1. BrCl2LiMg [P2_1/m]: r2SCAN+rVV10 energy spacing of the two uppermost valence bands 0.00 eV
2. CsF5MgPd [Imma]: r2SCAN meta-GGA energy spacing of the two uppermost valence bands 0.92 eV
3. C15H10ClN3O5 [P-1]: r2SCAN+rVV10 energy spacing of the two uppermost valence bands 0.01 eV
4. Na2UTiO6 [R3]: r2SCAN meta-GGA energy spacing of the two uppermost valence bands 0.16 eV
5. Pt2RaS4 [P2_1/m]: r2SCAN meta-GGA energy spacing of the two uppermost valence bands 0.17 eV
6. BaK4S8V2 [Ibam]: r2SCAN+rVV10 energy spacing of the two uppermost valence bands 0.00 eV
7. CdF6ScTl [Imma]: r2SCAN meta-GGA energy spacing of the two uppermost valence bands 0.00 eV
8. Ba2BiInO [P2_1/m]: r2SCAN+rVV10 energy spacing of the two uppermost valence bands 0.78 eV